Computed values

| compound | symmetry | observed | method | remark | energy of formation [eV per atom] |
|---|---|---|---|---|---|
| ordered Si0.5Ge0.25Sn0.25 | P2/m, #10 | - | MS-B86bl | - | 0.15 |
| HfMnPd6 | P6_3/mmc, #194 | - | AM05 | doubtful: it includes the strain energy of another functional's geometry | -0.53 |
| Ta3WMn2 | P4/mmm, #123 | - | SOGGA | doubtful: it includes the strain energy of another functional's geometry | -0.16 |
| YCu4As2 | P4_2/mnm, #136 | - | PET-OMAD-S (machine-learned potential) | - | -0.46 |
| KRb2Tl3I6 | C2/m | - | WC | doubtful: it includes the strain energy of another functional's geometry | -1.16 |
| Re2VSe5Te | Cm, #8 | - | SevenNet-l3i5 (machine-learned potential) | doubtful: it includes the strain energy of another functional's geometry | -0.27 |
| chalcopyrite CdSiAs2 | I-42d, #122 | formation enthalpy -74.5 kJ/mol | DFT (LDA) | doubtful: it includes the strain energy of another functional's geometry | -0.09 |
| YPd2Si | P63/mmc | - | PET-MAD-S 1.6 (machine-learned potential) | - | -0.95 |
| CdSnAt4 | P2_1/m, #11 | - | rVV10 | - | -0.59 |
| TaW5Mo4 | P4/mmm, #123 | - | r2SCAN+rVV10+SOC | doubtful: it includes the strain energy of another functional's geometry | -0.04 |
| CuAgAl2S2Te2 | P1, #1 | - | GAM | - | -0.18 |
| CaIrAl6 | P4/mmm, #123 | - | DFT (r2SCAN) | - | -0.47 |
| NbV2C2 | R-3m, #166 | - | DFT-PBEsol | - | -0.56 |
| AcZn2VN4 | I-42m, #121 | - | DFT (r2SCAN) | - | -0.83 |
| VW4Si10 | Fmmm, #69 | - | r2SCAN+SOC | doubtful: it includes the strain energy of another functional's geometry | -0.32 |
| ordered Cd0.2Zn0.8S0.6Te0.4 | Imm2, #44 | - | hybrid DFT (HSE06) | - | -0.74 |
| Mg2ZnO3 | Cmmm, #65 | - | WC | doubtful: it includes the strain energy of another functional's geometry | -2.41 |
| CsVAsPS7 | P1, #1 | - | DFT (r2SCAN) | - | -0.70 |
| BaPbTiNbO6 | I4/mmm | - | hybrid DFT (HSE06) | doubtful: it includes the strain energy of another functional's geometry | -2.68 |
| BaSrSI2 | P1, #1 | - | PET-OMAD-S+D3(BJ) (machine-learned potential) | - | -2.13 |
| ordered PtPd3As0.5P0.5 | Cm, #8 | - | PET-MAD-S 1.6 (machine-learned potential) | - | -0.33 |
| ordered InTe0.25Se0.375S0.375 | Cm, #8 | - | r2SCAN+D3(BJ)-ATM | - | -0.62 |
| Ca3MgHg4As4 | P1, #1 | - | DFT-PBEsol | - | -0.57 |
| L12 Pt3In | Pm-3m, #221 | - | DFT-PBEsol | - | -0.37 |